InGa3Te2Se2 (space group No. 160); HSE06+D3(BJ); formation energy per atom: -0.47 eV atom⁻¹
Hf2CSe (space group P63/mmc); PBEsol; bulk resistivity at room temperature: 12.9 μΩ·cm
germanium(IV) selenide (space group No. 92); r²SCAN; lowest zone-center optical phonon frequency (negative if imaginary): 32.54 cm⁻¹; average ε_∞: 7.120; polarization-averaged long-wavelength refractive index: 2.668; vs experiment: GeSe2 (phase not stated): refractive index 2.83 (at 589 nm, middle principal value)
CdLa2SiO6 (space group No. 148); MACE-MPA-0 (machine-learned potential); elastic tensor component C44: 29.99 GPa; ν_VRH: 0.372; polycrystalline longitudinal sound velocity: 5.332 km/s; polycrystalline transverse sound velocity: 2.408 km/s; θ_D from elastic constants: 347.0 K